crystal	symmetry	system	method	work function [eV]
MoGeSi	I4mm	(110) surface, 11.6 Å film	GGA-PBE	4.19
Mn3Sn(0001) slab	P6_3/mmc, no. 194	4.3 Å slab	GGA-PBE	4.30